Calculated properties

crystal  space group  system  expt.  functional  ionization potential (IP) [eV]
pyrite-type zinc diselenide  -  (110) face, 8.8 Å film  -  PBEsol  5.18
orthorhombic stannous sulfide  Pnma, #62  sheet, 5 layers  SnS (Pnma): ionisation energy = 4.71 eV (single crystal, 300 K, XPS)  rev-vdW-DF2  4.60